{"formula": "bare amorphous Al2O3", "case": "Cl atom (bonded to Al, and to Al of the surface; Cl-Al 2.61 Å, Cl-surface Al 2.18 Å) of intact adsorbed AlCl3, coverage 0.90 per nm²", "xc": "r2SCAN+rVV10", "remark": "one small patch, and a learned potential made the glass; partly dissociated, with a bond stretched by over 18%; a bond of the surface opens", "height above the adsorbate-free surface's top heavy atom [Å]": 1.5}
{"formula": "Cu at the coincidence interface of Ir(111) with bcc Ta(110)", "case": "one solute atom per 0.77 nm², matched at 6:5 surface cells, rotated by 19.5°, Ta strained by 0.8% and -1.3%", "xc": "DFT-r2SCAN", "remark": "not checked against measurements; an idealized interface, with no sites tried inside the Ta", "segregation energy from a substitutional site in bulk Ir (negative if bound) (most stable site) [eV]": -0.20}
{"formula": "In₂O₃(111) (bixbyite, hydroxylated, bridging OH: 3.4 nm⁻²)", "case": "surface In atom (bonded to 5 O; 1.3 Å below the adsorbate-free surface's top heavy atom) beside the adsorbed product of the step O-H* + ZrCp(NMe2)3 → O-Zr(C5H5)(NMe2)2* + HNMe2, coverage 0.56 per nm²", "xc": "r2SCAN ΔSCF on r2SCAN+rVV10 geometries", "remark": "its lab check passed, but had no case like this; its calibration, in a metal, may not carry over; the product may have lower forms", "core-level In 3d5/2 binding energy (from the vacuum level of the adsorbate-free surface, calibrated to one measured line) [eV]": 448.44}
{"formula": "bare Ru(0001)", "case": "band of the symmetric C-H stretch of CH3 bonded to three Ru (one mode per cell) at the reacting site after the step NMe2* → NMe* + CH3* (earlier: NMe2 is adsorbed alone), 1.0 nm² cell", "xc": "r2SCAN+rVV10", "remark": "not checked against measurements; the product may have lower forms", "infrared intensity (per cell, field normal to the surface) [km/mol]": 0.1}
{"formula": "tetragonal (P42/nmc) ZrO₂ doped with Sr on 3.12% of the cation sites, with compensating vacancies on 1.56% and uncompensated vacancies on 1.56% of the O sites", "case": "stress-free, one quasi-random Zr31SrO62 cell", "xc": "DFT (LDA)", "remark": "not checked against measurements", "shortest edge of the pseudocubic cell [Å]": 5.049, "middle edge of the pseudocubic cell [Å]": 5.049, "longest edge of the pseudocubic cell [Å]": 5.107}
{"formula": "a-InGaZnO₄", "case": "Zn atom (bonded to 5 O; 3.61 Å from the defect) at an O vacancy holding one H (charge -1; as H on metal; the missing O was bonded to 1 In, 1 Ga and 1 Zn; nearest metals Zn at 1.7 Å, In at 1.9 Å, Ga at 2.3 Å, Ga at 2.6 Å and Ga at 3.1 Å)", "xc": "LAK on r2SCAN geometries", "remark": "such values missed their lab check; a learned potential made the glass; it may ionize in a larger cell; metals trap two of the electrons, and in HSE06 such forms are almost never as stable as charge +1", "quadrupole coupling C_Q of ⁶⁷Zn [MHz]": -15.3}
{"formula": "one additional H atom incorporated in an amorphous W₂C matrix", "case": "in one cell, at the most stable site, with nearby atoms W 1.88, W 1.93, W 2.00 Å away, without zero-point energy", "xc": "RPBE on rescaled r2SCAN geometries", "remark": "not checked against measurements; a learned potential made the glass", "solution energy at the most stable site (per atom, from H2 gas) [eV]": 0.16}
{"formula": "the gas-phase protolysis InF2I + HI → InFI2 + HF", "xc": "ωB97X-D3(BJ)", "reaction entropy at 298 K and 1 bar [J/(mol K)]": -7.9, "zero-point contribution to the reaction enthalpy [kJ/mol]": 7.3}
{"formula": "N vacancy decorated with 2 H atoms in the interfacial region of Al₂SiO₅ on GaN(0001)", "case": "1.5 Å into the GaN from interface 1, the Ga face, (0001), of GaN against Al2SiO5", "xc": "DFT-HSE06", "remark": "one site in one model; the defect moves or rebonds away from this site; includes a wider rearrangement of the stack; not checked against measurements", "binding energy (positive if bound) relative to 2 free H atoms (charge +3 before and after) [eV]": 3.34, "binding energy (positive if bound) relative to 2 free H atoms (charge +2 before and after) [eV]": 3.45, "binding energy (positive if bound) relative to 2 free H atoms (Fermi level at mid-gap of GaN) [eV]": 3.34}
{"formula": "hexagonal La2O3", "sg": "P-3m1", "case": "interstitial O next to interstitial O, charge -2, at a 6-fold site of O, C1 symmetry", "xc": "HSE06 at r2SCAN's lattice", "bond length O-O (the shortest at the defect, 70-site cell, one k-point) [Å]": 1.433, "mean distance from O to 3 La neighbours (for the defect's O nearest to La, 70-site cell, one k-point) [Å]": 2.575}
{"formula": "the transition state of the gas-phase oxidative addition Pt(CH3)2(CO)2 + SiH2Cl2 → PtH(SiHCl2)(CH3)2(CO)2", "case": "singlet path", "xc": "ωB97X-D3(BJ)", "magnitude of the imaginary frequency [cm-1]": 163, "total Hirshfeld charge on the first reactant's atoms [e]": 0.14}
{"formula": "reaction Ni(CH2CHCH2)(Cp)* → Ni(CH2CHCH)(Cp)* + H* on Ni/Si-terminated NiSi(111) precovered with 2.6 H per nm²", "case": "1.16 nm² cell", "xc": "optB88-vdW//rev-vdW-DF2", "remark": "the same calculation in rev-vdW-DF2 missed its lab check on clean surfaces' barriers; the surface itself rearranges; the layer rearranges into a higher form than its reference, and a lower one may exist", "energy of the transition state relative to the gas-phase reactant [eV]": -0.05, "energy of the transition state less that on the clean surface, both relative to the gas [eV]": 0.59}
{"formula": "tantalum impurity at a Σ13 (510)/[001] symmetric tilt grain boundary in face-centered cubic copper", "case": "substituting for Cu, 3.07 solute atoms per nm²", "xc": "r2SCAN + Landauer transport", "remark": "this method missed its lab check on pure metals' clean boundaries; may not be converged", "specific resistance added to the clean boundary's [fΩ m²]": 0.345, "specific resistance [fΩ m²]": 0.457, "mean electron reflection probability [%]": 34.0, "Landauer conductance per area [×10¹⁵ S/m²]": 0.7451}
{"formula": "amorphous Ga-Zn oxide (Ga:Zn = 2:1)", "case": "O atom (bonded to 2 Ga and 1 Zn; 2.83 Å from the defect) at interstitial H (charge -1; as a hydroxyl; nearest metals Ga at 2.4 Å, Zn at 2.7 Å, Ga at 2.8 Å, Ga at 3.0 Å and Ga at 3.0 Å)", "xc": "HSE06 on r2SCAN geometries", "remark": "such values missed their lab check; a learned potential made the glass; metals trap two of the electrons", "quadrupole coupling C_Q of ¹⁷O [MHz]": 5.91}
{"formula": "a-InGaZnO (In:Ga:Zn = 1:4:1)", "case": "O atom (bonded to 2 Ga and 1 Zn; 2.54 Å from the defect) at an O vacancy holding one H (charge -1; as H on metal; the missing O was bonded to 2 Ga and 1 Zn; nearest metals Ga at 1.3 Å, Ga at 1.7 Å, Zn at 2.1 Å, Ga at 3.0 Å and Ga at 3.5 Å)", "xc": "LAK on r2SCAN geometries", "remark": "such values missed their lab check; a learned potential made the glass; metals trap two of the electrons, and in HSE06 such forms are almost never as stable as charge +1; the sign means little, as η is near 1", "quadrupole coupling C_Q of ¹⁷O [MHz]": 4.93}
{"formula": "lone Bi ad-atom on Os(0001)", "xc": "RPBE", "remark": "the same calculation in r2SCAN+rVV10 missed its lab check on barriers", "hopping diffusion barrier in the easiest direction [eV]": 0.135}
{"formula": "Si₀.₇₅Ge₀.₂₅(110)/SiO₂ interface with Si₀.₇₅Ge₀.₂₅ pseudomorphically strained to Si", "case": "Si dangling bond (backed by three Si, a centre of the Pb family) near the interface, 0.9 Å into the Si0.75Ge0.25 from interface 1, total charge 0, reaction: Si-H + HF → Si-F + H2", "xc": "r2SCAN + harmonic transition-state theory", "remark": "one path at one site in one model; only H's modes are counted; no tunnelling; not checked against measurements", "kinetic isotope effect on the forward rate, hydrogen over deuterium (at 125 °C)": 3.5, "kinetic isotope effect on the forward rate, hydrogen over deuterium (at 400 °C)": 2.4, "kinetic isotope effect on the reverse rate, hydrogen over deuterium (at 125 °C)": 2.1, "kinetic isotope effect on the reverse rate, hydrogen over deuterium (at 400 °C)": 2.1}
{"formula": "amorphous In-Ga mixed oxide with a molar In-to-Ga ratio of 1:2", "case": "Ga atom (bonded to 4 O; to 5 O without the defect; 2.47 Å from the defect) at interstitial H (charge -1; as a hydroxyl; nearest metals Ga at 2.4 Å, Ga at 2.5 Å, Ga at 2.5 Å, In at 2.9 Å and Ga at 3.2 Å)", "xc": "DFT-r2SCAN", "remark": "not checked against measurements; a learned potential made the glass; metals trap two of the electrons, and in HSE06 such forms are almost never as stable as charge +1; without the cell's charged background, about 0.2 eV higher per unit of positive charge; with the core hole its sign may differ", "initial-state Ga 1s binding-energy shift (relative to its element's mean in the defect-free film) [eV]": 0.30, "initial-state Ga 1s binding-energy shift (relative to the same atom without the defect) [eV]": -0.07}
{"formula": "m-hafnium oxide", "case": "complex formed by F on the O site and Sc on the Hf site (F_O–Sc_Hf), charge +1, spin 1/2, on the O site with 3 Hf at a mean 2.08 Å, about C1 symmetry, nucleus: Hf with 7 O at 2.04 to 2.23 Å, 2.17 Å from the atom with the most spin", "xc": "DD-PBE0 on HSE06 geometries", "remark": "the isotropic part lacks core polarization", "isotropic ¹⁷⁷Hf hyperfine coupling a [MHz]": -17.2, "axial ¹⁷⁷Hf hyperfine coupling b (A∥ = a + 2b) [MHz]": -0.78}
{"formula": "single WS₂ sheet", "case": "one impact of a neutral 35 eV Ar atom, incident along the normal, aimed at a point 0.1 Å from the highest atom, which is S, on a line that passes 0.10 Å from S at the top and 1.73 Å from W 1.6 Å below the top, slab at 0 K", "xc": "RPBE on r2SCAN geometries", "remark": "not checked against measurements; one trajectory, not a mean", "lasting energy change (of the relaxed slab and whatever left it, at rest, over the untouched slab and the free projectile) [eV]": 10.21}
{"formula": "Ga-site vacancy close to the HfO₂/GaAs(110) interface", "case": "5.0 Å into the GaAs from interface 2, the lower (110) face of GaAs against HfO2, at a site bonded to 4 As", "xc": "DFT-HSE06", "remark": "one site in one model; the defect moves or rebonds away from this site; this method missed its lab check", "isotropic Ga-69 hyperfine coupling of the atom with the most spin (charge state 0) [MHz]": 1253.5}
{"formula": "clean Al(111)", "case": "surface Al atom (bonded to 3 Al, and to 3 F of the adsorbate; 1.2 Å above the adsorbate-free surface's top heavy atom) beside the adsorbed product of the step WF5* → WF4* + F* (earlier: WF6 dissociates at its bond to F), coverage 0.91 per nm²", "xc": "PBEsol ΔSCF on r2SCAN+rVV10 geometries", "remark": "its lab check passed, but had no case like this; not fully relaxed in its magnetic state; may be in another magnetic state; the product may have lower forms", "core-level Al 2p3/2 binding energy (from the Fermi level, calibrated to one measured line) [eV]": 74.51, "core-level Al 2p3/2 binding-energy shift (relative to the substrate's own line) [eV]": 1.86}
{"formula": "Ga dangling bond with three N back-bonds plus an added F atom near the interface between HfO₂ and GaN(0001)", "case": "0.7 Å into the GaN from interface 1, the Ga face, (0001), of GaN against HfO2", "xc": "DFT-HSE06", "remark": "one site in one model; shallow levels aren't counted; a lower structure may be missing; the passivant also bonds to other atoms", "stable charge across the gap of GaN [e]": 0.00}
{"formula": "gaseous SnMeF2", "case": "name: difluoro(methyl)tin", "xc": "G0W0@ωB97X-D3(BJ)//ωB97X-D3(BJ)", "remark": "not checked against measurements", "binding energy of occupied level 1 (counted from the highest, with levels of like energy grouped) [eV]": 9.6, "binding energy of occupied level 2 (counted from the highest, with levels of like energy grouped) [eV]": 12.0, "binding energy of occupied level 3 (counted from the highest, with levels of like energy grouped) [eV]": 12.8, "binding energy of occupied level 4 (counted from the highest, with levels of like energy grouped) [eV]": 13.7, "binding energy of occupied level 5 (counted from the highest, with levels of like energy grouped) [eV]": 14.0, "binding energy of occupied level 6 (counted from the highest, with levels of like energy grouped) [eV]": 14.4}